Formula, Space group, Case, Functional, Result
lithium tungsten oxide Li4WO5, P-1, -, hybrid DFT (HSE06), E_f -2.2 eV atom⁻¹
gadolinium tungsten oxide Gd2W4O15, P21/c, -, r2SCAN+U, average volume per atom 16 Å^3/atom
ZrSnO4, P2/c, -, "derived from HSE06, and from the study of doping limits (r2SCAN, against HSE06's band edges)", separation of the n-type and p-type Fermi-level pinning energies 3.48 eV
HfZrTc2, Fm-3m, (210) surface, r2SCAN+rVV10, E_surf 3.0 J/m2